Calculated properties

1. reaction NbH2Cp2* → NbH2(Cp)* + (Cp)* on Si-terminated NbSi2(10-12): RPBE//rev-vdW-DF2 (remark: this method puts whole depositions too far uphill; the surface itself rearranges) reaction energy E_rxn, non-interacting separate adsorbates -0.66 eV
2. Ir(111) surface reaction Ir(acac)3* → Ir(CH₃C(O)CC(CH₃)O)(acac)2* + H*, acac: acetylacetonate: rev-vdW-DF2 (remark: this method puts whole depositions too far uphill) reaction energy E_rxn, non-interacting separate adsorbates -0.91 eV
3. *SiHI₃ → *SiHI₂ + *I on C54-TiSi₂(111) (Si-terminated): r2SCAN+rVV10//rev-vdW-DF2 (remark: not checked against measurements) reaction energy E_rxn, non-interacting separate adsorbates -1.07 eV
4. reaction Ru(Cp)* → Ru(cyclo[CCHCHCHCH])* + H* on Ru(10-11): optB88-vdW//rev-vdW-DF2 (remark: this method puts whole depositions too far uphill) reaction energy E_rxn, non-interacting separate adsorbates 0.01 eV
5. elementary step Ta(HBr)(NH₂)(ad) → Ta(NH₂)(ad) + HBr(ad) on ε-TaN(101̄1) terminated by N atoms: optB88-vdW//rev-vdW-DF2 (remark: this method puts whole depositions too far uphill) reaction energy E_rxn, non-interacting separate adsorbates -0.14 eV
6. B-transfer step from adsorbed BOH to the Mo(110) surface, BOH* → OH* + B*: optB88-vdW//rev-vdW-DF2 (remark: not checked against measurements) reaction energy E_rxn, non-interacting separate adsorbates 0.03 eV
7. AlH(CH₃)₂F + RuF₄ → Ru(CH₃)F₄ + AlH(CH₃)F reaction with all species adsorbed on Al-terminated RuAl(100): r2SCAN+rVV10//rev-vdW-DF2 (remark: this method puts whole depositions too far uphill) reaction energy E_rxn, non-interacting separate adsorbates 0.38 eV
8. reaction Al(EtCp)Cl* → AlCl* + (EtCp)* on Al/Ni-terminated NiAl(110): r2SCAN+rVV10//rev-vdW-DF2 (remark: this method puts whole depositions too far uphill) reaction energy E_rxn, non-interacting separate adsorbates 0.09 eV
9. hydroxylated monoclinic HfO2(-111), with 2.3 terminal OH, 2.3 bridging OH and 2.3 H2O per nm², reaction O-H* + SiMe3(NMe2) → O-SiMe3* + HNMe2 (first ligand exchange), simulation box cross-sectional area: 1.31 nm2: HSE06-D3(BJ)//r2SCAN+rVV10 (remark: not checked against measurements; the by-product is still bonded) relative energy of the adsorbed product state before desorption (separated reactants = 0) -0.42 eV
10. *W(CO)₆ → *W(CO)₅ + *CO on the Si-terminated (112) facet of tetragonal-phase WSi₂: optB88-vdW//rev-vdW-DF2 (remark: this method puts whole depositions too far uphill) reaction energy E_rxn, non-interacting separate adsorbates -0.29 eV
11. amorphous SiO₂ film surface with an areal OH density of 4.1/nm², reaction O-H* + Ru(EtCp)2 → O-Ru(EtCp)* + EtCpH (Ru(EtCp)2 = bis(ethylcyclopentadienyl)ruthenium) at a full inhibitor layer of methanesulfonic acid (bound by MeSO3H + OH* → CH3SO3* + H2O; 3.4 per nm²), less one molecule per cell,, 1.45 nm² of surface per supercell: HSE06-D3(BJ)//r2SCAN+rVV10 (remark: not checked against measurements; one patch of a glass that a learned potential made; the slab has a lower form) E(adsorbed products) − E(separated reactants) 1.19 eV, reaction energy between isolated reactants and isolated products 1.72 eV
12. amorphous Si₃N₄ with surface densities of 4.3 NH₂ and 4.3 NH per nm², reaction N-H* + MoO2(acac)2 → N-MoO(OH)(acac)2* (MoO2(acac)2 = bis(acetylacetonato)dioxomolybdenum), 2.33 nm² of surface per supercell: HSE06-D3(BJ)//r2SCAN+rVV10 (remark: not checked against measurements; its edge-sharing tetrahedra may be unusually reactive; one patch of a glass that a learned potential made; the slab has a lower form) energy of the adsorbed products relative to the separated reactants, with surface annealing -0.85 eV